Simulation summary

According to PBEsol, SrAgZn (P4/nmm, No. 129) has a density of states N(E) averaged over approximately E$_F$ ± 0.2 eV of 0.563 states/eV per atom, a G$_{VRH}$ of 15.27 GPa, an E$_{Hill}$ of 40.47 GPa, a C$_{11}$ of 62.86 GPa, a C$_{12}$ of 21.30 GPa and a C$_{13}$ of 32.17 GPa. At the LDA level, Y$_2$InN (R$\bar{3}$m, No. 166) shows a density of states N(E) averaged over approximately E$_F$ ± 0.2 eV of 0.602 states/eV per atom and a mean magnitude of the group velocity on the Fermi surface of 4.046 10⁵ m/s. At the LDA level, NbVN$_2$ (P3m1, No. 156) (at the lattice parameters of NbAlN$_2$) shows a density of states N(E) averaged over approximately E$_F$ ± 0.2 eV of 0.664 states/eV per atom and a mean magnitude of the group velocity on the Fermi surface of 2.725 10⁵ m/s. At the HISS+SOC level, ScTi$_2$InC (P4/mmm, No. 123) shows a density of states N(E) averaged over approximately E$_F$ ± 0.2 eV of 0.455 states/eV per atom. At the AM05 level, MgAgCu (P4/nmm, No. 129) shows a density of states N(E) averaged over approximately E$_F$ ± 0.2 eV of 0.306 states/eV per atom. According to rMS-RPBEl, TiNiSi (P4/nmm, No. 129) (at the lattice parameters of ZrNiSi) has a density of states N(E) averaged over approximately E$_F$ ± 0.2 eV of 0.603 states/eV per atom. At the PBEsol level, Y$_2$CuZnP$_2$O$_2$ (P$\bar{4}$m2, No. 115) shows a density of states N(E) averaged over approximately E$_F$ ± 0.2 eV of 0.226 states/eV per atom, a G$_{VRH}$ of 44.13 GPa, an E$_{Hill}$ of 114.0 GPa, a C$_{11}$ of 190.0 GPa, a C$_{12}$ of 65.94 GPa and a C$_{13}$ of 61.20 GPa. At the r2SCAN level, Pd$_2$Cu$_2$InSn (I4mm, No. 107) (under biaxial strain of +1.6% in the (110) plane) shows a density of states N(E) averaged over approximately E$_F$ ± 0.2 eV of 0.367 states/eV per atom, an E$_{strain}$ of 5.125 meV per atom and a half-trace of the in-plane stress tensor (compression negative) of 2.974 GPa.